Computed values

With rev-vdW-DF2, we obtain for the In_Ti defect 0.8 Å beneath the Si/Ti-terminated (210) surface of TiSi (axes b < c < a, In relaxes off the site) a vertical offset of In above the highest atoms of the clean substrate of 0.10 Å, an In displacement from the ideal lattice site of 0.94 Å, an In–Si nearest-neighbour distance of 2.68 Å, an In–Ti nearest-neighbour distance of 3.13 Å, a Bader charge on In of 0.27 e and a max. host atom displacement of 0.21 Å.